Simulation summary

Task: estimate the hybrid DFT (HSE06) result for Mg at the Si position in β-trisilicon tetranitride (charge 0, spin 1, about Cs symmetry, nucleus: N with 2 Si at 1.73 to 1.74 Å and 1 Mg at 1.98 Å, with the most spin).
Answer: ¹⁴N Fermi contact hyperfine constant 11.7 MHz, ¹⁴N anisotropic hyperfine constant b (A∥ = a + 2b) 17.7 MHz, ¹⁴N nuclear quadrupole coupling constant 4.85 MHz, asymmetry parameter η 0.70, spin-up minus spin-down electron count in the atom's Voronoi cell 0.732 electrons and site-projected net spin of s character (PAW sphere) 0.018 electrons

Task: estimate the DD-PBE0 on HSE06 geometries result for a Ga interstitial in hexagonal gallium mononitride (charge +2, spin 1/2, about C3v symmetry, nucleus: N with 4 Ga at 1.94 to 1.95 Å, 4.91 Å from the atom with the most spin, mean of 3 alike).
Answer: ¹⁴N Fermi contact hyperfine constant 4.15 MHz, ¹⁴N anisotropic hyperfine constant b (A∥ = a + 2b) 0.42 MHz, ¹⁴N nuclear quadrupole coupling constant 0.18 MHz and spin-up minus spin-down electron count in the atom's Voronoi cell 0.009 electrons